DFT-LDA run on tetragonal GaMn2CrN (P4/mmm, tetragonal), (001) biaxial strain, ε = -1% finished: perpendicular strain ε_⊥ along the (001) normal = 0.524 %
DFT (PBE) run on L10 PdPt, (001) biaxial strain, ε = +0.75% finished: perpendicular strain ε_⊥ along the (001) normal = -1.038 %
DFT (PBEsol) run on tetragonal CdMnBa2O4 (P4/mmm, tetragonal), (001) biaxial strain, ε = +1.2% finished: perpendicular strain ε_⊥ along the (001) normal = -1.039 %
DFT (PBE) run on tetragonal Ni2CrMo (P4/mmm, tetragonal), (001) biaxial strain, ε = +1.2% (remark: doubtful) finished: perpendicular strain ε_⊥ along the (001) normal = -1.292 %
DFT (PBEsol) run on tetragonal Hf2GeSiO8 (I-4, tetragonal), (001) biaxial strain, ε = +0.8% finished: perpendicular strain ε_⊥ along the (001) normal = -0.657 %
DFT (PBE) run on tetragonal Fe (iron) (I4/mmm, tetragonal), (001) biaxial strain, ε = -1% finished: perpendicular strain ε_⊥ along the (001) normal = 0.790 %
DFT (PBE) run on tetragonal PdIrFe2 (P4/mmm, tetragonal), (001) biaxial strain, ε = +0.8% finished: perpendicular strain ε_⊥ along the (001) normal = -0.887 %
DFT (PBEsol) run on tetragonal Ru4NbTaTi2 (P4/mmm, tetragonal), (001) biaxial strain, ε = +2% finished: perpendicular strain ε_⊥ along the (001) normal = -2.064 %
DFT (PBE) run on tetragonal NbZr2HfO8 (P-4m2, tetragonal), (001) biaxial strain, ε = -1.5% finished: perpendicular strain ε_⊥ along the (001) normal = 0.783 %
DFT (PBEsol) run on tetragonal Ru2WTi (P4/mmm, tetragonal), (001) biaxial strain, ε = -1.5% finished: perpendicular strain ε_⊥ along the (001) normal = 1.818 %
DFT (PBEsol) run on tetragonal SnAlCuMn (P4mm, tetragonal), (001) biaxial strain, ε = +3.6% finished: perpendicular strain ε_⊥ along the (001) normal = -6.422 %
DFT (PBEsol) run on tetragonal MnCoCu2O4 (I-4m2, tetragonal), (001) biaxial strain, ε = +0.5% finished: perpendicular strain ε_⊥ along the (001) normal = -0.695 %